Calculated properties

Ta2TiSiC4 (11-20) surface in P3m1, #156, 4.9 Å film by HSE -> electron affinity 3.87 eV
Fe4Co5Al3 in Imm2 by EAM (force field) -> bulk modulus 169 GPa
Y3MnAl3SiGe in P-6, #174 by SevenNet-0 (machine-learned potential) -> bulk modulus 74 GPa
BaCu2Al, (10-10) slab, about 7 Å thick (on the ordered crystal's own axes) by HSE12s -> calculated band gap 0.00 eV
AlB2-type MoB2, palladium dopant on a molybdenum site, 12.5% Pd by LDA -> density of states within about 0.4 eV of the Fermi level 0.423 states/eV per atom
fluorite-type PtIn2, molybdenum dopant on a platinum site, 1 in 8 by GGA-PBEsol (remark: doubtful) -> density of states within about 0.4 eV of the Fermi level 0.426 states/eV per atom
Rh12CoNi3 in P4/mmm, #123 by GGA-PBEsol -> formation energy 0.05 eV/atom
Ca5InSi2 in Fmmm, #69, neutral indium antisite on the silicon site, 32-atom cell by HSE (remark: doubtful: the average over energy may be far from the value at the Fermi level itself, and can even change the other way) -> density of states within about 0.4 eV of the Fermi level 0.478 states/eV per atom
BaFe2Si2 (100) surface in I4/mmm, #139, 8.1 Å film by r²SCAN -> magnetic moment 0.78 μB/atom
BaPd5Ga2 in Immm, #71 by GGA-PBEsol -> volume 18.0 Å³/atom
At, substitutional selenium impurity in a sheet, 1 in 32 by r²SCAN+D4 -> net spin moment of the cell 1 μB, largest spin moment on one atom 0.339 μB
Co7NiCu4 in P3m1, #156 by AM05 -> density of states within about 0.4 eV of the Fermi level 0.882 states/eV per atom, spin polarisation near the Fermi level -36.67 %, largest spin moment on one atom 1.549 μB
HfZr2Rh3 in Immm, #71 by r²SCAN -> density of states within about 0.2 eV of the Fermi level 0.429 states/eV per atom
BaMnWO6 (11-20) surface in P312, #149, 5.1 Å film by r²SCAN -> magnetic moment 0.33 μB/atom
Ba2MgAg3Sn4 in P-4m2, #115, neutral nitrogen interstitial, 30-atom cell, from the pure elements by SG4 (remark: doubtful: it includes the strain energy of another functional's geometry) -> formation energy 0.88 eV
Sc4RuCo in I422, (100) surface, 12.5 Å film by GGA-PBEsol -> surface energy 1.36 J/m2